CCSD(T)//ωB97X-D3(BJ) run on gas-phase ion-pair formation e⁻ + C5Me5H → C5Me5⁺ + H⁻ + e⁻, parent molecule: pentamethylcyclopentadiene (remark: not checked against measurements) finished: thermochemical threshold energy at 0 K = 9.63 eV
PBE0-D3(BJ)//ωB97X-D3(BJ) run on the gas-phase dissociative electron attachment e⁻ + Ti(NMe2)3(O2CH) → Ti(NMe2)3 + O2CH⁻ (remark: not checked against measurements) finished: thermochemical threshold energy at 0 K = 1.45 eV